Computed values

Formula  System  Theory  Remark  Result
a shorted capacitor of wurtzite Al0.67Sc0.33N (0001) between Mo(110) electrodes  8 cation planes thick, ordered alloy with zigzag chains of the rarer cation, bcc Mo strained to fit the film, abrupt single-domain model, with 1/3 N added for each outermost cation at its top interface  PBEsol on r2SCAN+rVV10 geometries  not checked against measurements; an electrode reconstructed  difference between the polarities in the two interfaces' mean electron barrier (polarized up minus down) 0.02 eV; energy difference between the polarities (polarized up minus down) -0.51 J/m²
bare anatase-phase TiO2 (101) substrate  surface Ti atom (bonded to 5 O, and to Cl of the adsorbate; 0.8 Å below the adsorbate-free surface's top heavy atom; one of 2 alike) beside intact adsorbed SiH2Cl2, at a coverage of 0.86/nm²  r2SCAN ΔSCF on r2SCAN+rVV10 geometries  its lab check passed, but had no case like this; at best metastable, as a reacted form is lower; less sure for a transition metal in a compound  core-level Ti 2p3/2 binding-energy shift (relative to the substrate's own line) -0.11 eV; initial-state part of the Ti 2p3/2 shift (relative to the substrate's own line) -0.33 eV; final-state (screening) part of the Ti 2p3/2 shift (relative to the substrate's own line) 0.22 eV